Simulation summary

At the RPBE level, AlZr3Ge2Te3 (001) in Pmmn, No. 59 (remark: on (001), nearest to Te and Zr) shows an activation barrier Ea for dissociating gaseous H2 on the surface, calculated with the RPBE functional of 1.95 eV, a RPBE transition-state energy for H2 dissociation of 1.95 eV and a RPBE energy of H2 fragments coadsorbed on neighboring sites of 1.53 eV. According to RPBE, Ta3Ru12Ga10Ge (001) in Amm2, No. 38 (remark: on the GaGe side of (001), next to Ga and Ge) has an activation barrier Ea for dissociating gaseous H2 on the surface, calculated with the RPBE functional of 0.48 eV, a RPBE transition-state energy for H2 dissociation of 0.48 eV and a RPBE energy of H2 fragments coadsorbed on neighboring sites of -0.38 eV. According to RPBE, Li2MgPd2 (001) in I4/mmm, No. 139 (remark: on (001), next to Li and Pd) has an activation barrier Ea for dissociating gaseous H2 on the surface, calculated with the RPBE functional of 0.84 eV and a RPBE transition-state energy for H2 dissociation of 0.84 eV. At the RPBE level, TaRh6In5 (010) in Cmmm, No. 65 (remark: on (010), nearest to Rh) shows an activation barrier Ea for dissociating gaseous H2 on the surface, calculated with the RPBE functional of 0.15 eV, a DFT-RPBE H2 dissociation barrier relative to the adsorbed molecule of 0.03 eV and a RPBE energy of H2 fragments coadsorbed on neighboring sites of -0.24 eV.